Calculated properties

crystal, method, remark, minimum energy thermochemically required for the reaction at 0 K [eV]
gas-phase dissociative electron attachment e⁻ + YCl2(OEt) → YCl(OEt) + Cl⁻, ωB97M-V//ωB97X-D3(BJ), not checked against measurements, 1.78
the gas-phase dissociative electron attachment e⁻ + V(CF3)Cl3 → VCl3 + CF3⁻, ωB97M-V//ωB97X-D3(BJ), not checked against measurements, -0.33
dissociative electron capture by gaseous SeHF to give SeF + H⁻, B2GP-PLYP-D3(BJ)//ωB97X-D3(BJ), not checked against measurements, 2.45
the gas-phase dissociative ionization e⁻ + SnCl2(NH2)2 → SnCl(NH2)2 + Cl⁺ + 2 e⁻, ωB97M-V//ωB97X-D3(BJ), not checked against measurements, 16.79
gas-phase dissociative electron attachment e⁻ + GaMe → Ga + CH3⁻, PBE0-D3(BJ)//ωB97X-D3(BJ), not checked against measurements, 2.68
gas-phase dissociative ionization e⁻ + BH2(SiMe3) → BH2⁺ + SiMe3 + 2 e⁻, B2GP-PLYP-D3(BJ)//ωB97X-D3(BJ), not checked against measurements, 11.83
gas-phase ion-pair formation e⁻ + Ta(OEt)5 → Ta(OEt)4⁺ + OEt⁻ + e⁻, B2GP-PLYP-D3(BJ)//ωB97X-D3(BJ), not checked against measurements, 7.13
the gas-phase dissociative electron attachment e⁻ + Ta(SiH3)F4 → Ta(SiH3)F3⁻ + F, r2SCAN-D4//ωB97X-D3(BJ), not checked against measurements, 4.82